Formula & System & Method & Remark & Average Born effective charge of Y along the a axis [e] & Mean Y BEC along b [e] & Site-averaged BEC of Y along c [e] & Average Born effective charge of O along the a axis [e] & Mean O BEC along b [e] & Site-averaged BEC of O along c [e] \\
\hline
Y-doped SrZrO3 perovskite with 1 Y on Zr sites and 1 interstitial hydrogen per 8 f.u. & lowest-energy configuration found, zero stress, space group P1, pseudocubic axes with a ≤ b ≤ c & PBEsol on r²SCAN+rVV10 geometries & not checked against measurements & 4.60 & 3.74 & 4.52 & -2.76 & -2.66 & -2.73 \\